1. Co10GaB3 [Fm-3m]: r²SCAN electric field gradient (EFG) Vzz at gallium nuclei 0.00 ×10²¹ V/m², electric field gradient (EFG) Vzz at boron nuclei 0.21 ×10²¹ V/m², η of the EFG at B 0.00, B quadrupolar coupling magnitude 0.206 MHz, max. NQR freq. (B) 0.103 MHz
2. NiCo2O6 [#12]: r2SCAN+U+rVV10 electric field gradient (EFG) Vzz at nickel nuclei -2.52 ×10²¹ V/m², η of the EFG at Ni 0.53, Ni quadrupolar coupling magnitude 9.87 MHz, max. NQR freq. (Ni) 5.16 MHz, electric field gradient (EFG) Vzz at cobalt nuclei 13.4 ×10²¹ V/m², η of the EFG at Co 0.24
3. HfTi3Sb2As2 [P3m1]: r²SCAN plasma energy 2.16 eV, square root of the mean-square Fermi velocity 3.01 ×10⁵ m/s, ρ0λ product 34.5 ×10⁻¹⁶ Ω m², lowest Drude plasma frequency 1.81 eV, maximum Drude plasma frequency 2.32 eV, electrical resistivity times electron mean free path (ρ·λ) for transport along the best axis 30.0 ×10⁻¹⁶ Ω m²
4. BaBi2Al4O12 [I4/m]: r²SCAN Bi quadrupolar coupling magnitude 143 MHz, max. NQR freq. (Bi) 22.9 MHz, electric field gradient (EFG) Vzz at aluminum nuclei 1.15 ×10²¹ V/m², η of the EFG at Al 0.29, Al quadrupolar coupling magnitude 4.06 MHz, max. NQR freq. (Al) 1.20 MHz
5. RbPbGaF6 [#149]: r2SCAN shifted to the HSE06 gap photon energy at which the direct absorption coefficient reaches 1 μm⁻¹ 6.10 eV, calculated energy difference ΔE (absorption onset minus band gap) 0.34 eV, photon energy at which the direct absorption coefficient reaches 10 μm⁻¹ 6.17 eV, direct absorption coefficient at 589 nm 0.00 per μm, theoretical maximum power conversion efficiency of a 0.5 μm thick solar cell from direct absorption 0.0 %
6. Fr3NbF8 [#121]: r²SCAN mean Bader atomic volume of francium 40.1 Å³, mean Bader atomic volume of niobium 8.1 Å³, mean Bader atomic volume of fluorine 14.5 Å³
7. RbTmSeS [#160]: r2SCAN+rVV10 valence-band hole effective mass within the ab plane 0.55 m_0, m*h,∥c 4.5 m_0
8. RaUSi2O8 [#63]: r²SCAN mean Bader effective charge QB of Ra 1.74 e, mean Bader effective charge QB of U 3.07 e, mean Bader effective charge QB of Si 3.35 e, mean Bader effective charge QB of O -1.44 e